Within PBEsol on HSE06 geometries, Se replacing O (Se_O) in monoclinic IGZO (space group P2/m, No. 10) (Ga and Zn ordered in rows, charge +1, spin 1/2, on the O site with 2 Ga and 2 Zn at a mean 2.03 Å, about Cs symmetry, nucleus: In with 6 O at 2.13 to 2.25 Å, 4.65 Å from the atom with the most spin, mean of 2 alike) (remark: this charge is never the stable one; the isotropic part lacks core polarization) is found to have a ¹¹⁵In isotropic hyperfine constant of -15.2 MHz and an anisotropic ¹¹⁵In hyperfine interaction constant b (A∥ = a + 2b) of 0.96 MHz.